Simulation summary

## GaRhNiTi in I-4m2
r2SCAN results
interband ε2 at 0.5 eV: 50
interband ε2 at 0.75 eV: 31
interband ε2 at 1 eV: 28
interband ε2 at 1.25 eV: 26
interband ε2 at 1.5 eV: 26
interband ε2 at 2 eV: 23

## Ga2Pd8Se in C2/m
r2SCAN results
interband ε2 at 0.5 eV: 70
interband ε2 at 0.75 eV: 43
interband ε2 at 1 eV: 30
interband ε2 at 1.25 eV: 24
interband ε2 at 1.5 eV: 23
interband ε2 at 2 eV: 18

## Au7Cu5 in C2/m
r2SCAN results
interband ε2 at 0.5 eV: 82
interband ε2 at 0.75 eV: 34
interband ε2 at 1 eV: 12
interband ε2 at 1.25 eV: 6.1
interband ε2 at 1.5 eV: 3.7
interband ε2 at 2 eV: 7.7

## Zn5IrTi2 in Pbam
r2SCAN results
interband ε2 at 0.5 eV: 88
interband ε2 at 0.75 eV: 56
interband ε2 at 1 eV: 41
interband ε2 at 1.25 eV: 34
interband ε2 at 1.5 eV: 28
interband ε2 at 2 eV: 18

## Sn4Ag4Ba3 in Immm
r2SCAN results
interband ε2 at 3 eV: 9.1
interband ε2 at 5 eV: 5.9

## RhNi3La2Sb4 in P-4m2
r2SCAN results
interband ε2 at 3 eV: 11
interband ε2 at 5 eV: 7.9

## Al8Sc3Ca in R3m
r2SCAN results
interband ε2 at 3 eV: 14
interband ε2 at 5 eV: 8.3

## Zn2AuY in Cmcm
r2SCAN results
interband ε2 at 0.5 eV: 67
interband ε2 at 0.75 eV: 37
interband ε2 at 1 eV: 30
interband ε2 at 1.25 eV: 25
interband ε2 at 1.5 eV: 19
interband ε2 at 2 eV: 14

## WNb5Ta6 in Immm
r2SCAN results
interband ε2 at 0.5 eV: 40
interband ε2 at 0.75 eV: 13
interband ε2 at 1 eV: 8.4
interband ε2 at 1.25 eV: 8.4
interband ε2 at 1.5 eV: 9.8
interband ε2 at 2 eV: 11

## La2Pd6Si in Immm
r2SCAN results
interband ε2 at 3 eV: 14
interband ε2 at 5 eV: 7.5

## Ca2CuAl4Ge2 in I4/mmm
r2SCAN results
interband ε2 at 3 eV: 25
interband ε2 at 5 eV: 7.8

## MnCoPtGa in F-43m
r2SCAN results
interband ε2 at 0.5 eV: 30
interband ε2 at 0.75 eV: 7.8
interband ε2 at 1 eV: 4.7
interband ε2 at 1.25 eV: 4.9
interband ε2 at 1.5 eV: 7.8
interband ε2 at 2 eV: 11

## Zn6TiZr in P-6m2
r2SCAN results
interband ε2 at 0.5 eV: 37
interband ε2 at 0.75 eV: 36
interband ε2 at 1 eV: 41
interband ε2 at 1.25 eV: 24
interband ε2 at 1.5 eV: 26
interband ε2 at 2 eV: 15

## AlZnZr2 in I4/mmm
r2SCAN results
interband ε2 at 3 eV: 15
interband ε2 at 5 eV: 8.9

## Ru3WSc2 in P-3m1
r2SCAN results
interband ε2 at 3 eV: 24
interband ε2 at 5 eV: 16

## AlZnTi6 in P4/mmm
r2SCAN results
interband ε2 at 0.5 eV: 75
interband ε2 at 0.75 eV: 62
interband ε2 at 1 eV: 48
interband ε2 at 1.25 eV: 35
interband ε2 at 1.5 eV: 30
interband ε2 at 2 eV: 21

## Au5GeSb4 in I4/mmm
r2SCAN results
interband ε2 at 3 eV: 7.5
interband ε2 at 5 eV: 3.3

## AuRuLa2N in P4/mmm
r2SCAN results
interband ε2 at 3 eV: 7.1
interband ε2 at 5 eV: 7.5

## Sc4ON3 in Pm-3m
r2SCAN results
interband ε2 at 3 eV: 3.1
interband ε2 at 5 eV: 4.9

## Zn6Au2Zr in C2/m
r2SCAN results
interband ε2 at 0.5 eV: 40
interband ε2 at 0.75 eV: 38
interband ε2 at 1 eV: 42
interband ε2 at 1.25 eV: 42
interband ε2 at 1.5 eV: 37
interband ε2 at 2 eV: 28

## Nb2W in Fmmm
r2SCAN results
interband ε2 at 0.5 eV: 59
interband ε2 at 0.75 eV: 36
interband ε2 at 1 eV: 26
interband ε2 at 1.25 eV: 21
interband ε2 at 1.5 eV: 20
interband ε2 at 2 eV: 23

## Zn5Cu5Zr2 in Pmmm
r2SCAN results
interband ε2 at 3 eV: 11
interband ε2 at 5 eV: 11

## Zn3Rh4Hf in P4/mmm
r2SCAN results
interband ε2 at 0.5 eV: 30
interband ε2 at 0.75 eV: 29
interband ε2 at 1 eV: 26
interband ε2 at 1.25 eV: 20
interband ε2 at 1.5 eV: 21
interband ε2 at 2 eV: 20

## CuNiMg2 in Fm-3m
r2SCAN results
interband ε2 at 0.5 eV: 57
interband ε2 at 0.75 eV: 26
interband ε2 at 1 eV: 10
interband ε2 at 1.25 eV: 9.6
interband ε2 at 1.5 eV: 11
interband ε2 at 2 eV: 20